DFT results

Compound, Symmetry, Functional, Tuned short-range exact-exchange mixing parameter [%], Spread Ω of the Wannier function used in the optimal tuning [Å²]
AgZn2GaS4, I-42m, an optimally tuned hybrid (PBE-based), 29.0, 2.05
AgAlTe2, "I-42d, tetragonal", an optimally tuned hybrid (PBE-based), 34.8, 3.21
ordered Sc0.25Ga0.75N, "Cm, monoclinic", an optimally tuned hybrid (PBE-based), 19.9, 1.66
LaAuO3, "Pbcm, orthorhombic", an optimally tuned hybrid (PBE-based), 21.7, 1.32